DFT results

Q: What does r2SCAN+rVV10 give for an unsupported (110) slab of rutile SnO2 (space group P42/mnm) containing 6 cation layers (unterminated 2×1 slab cell, 43 Å², 1 Ge replacing Sn, dopants in the middle of the slab) (remark: not checked against measurements)?
A: The solution energy (taking up rutile GeO2 and giving off rutile SnO2) is 0.563 eV per Ge and the absolute change in vacuum-level offset upon doping is 0.08 eV.

Task: estimate the rev-vdW-DF2 result for Ir(CH2CCH2)(CO)3* → Ir(CO)3* + CH2CCH2* on CH3C/Ir(111) (CH3C precoverage = 6.2 nm⁻²) (A = 1.61 nm²) (remark: this method missed its lab check on clean surfaces' barriers).
Answer: reverse barrier height, E_b,rev, from products at infinite separation on the surface 0.99 eV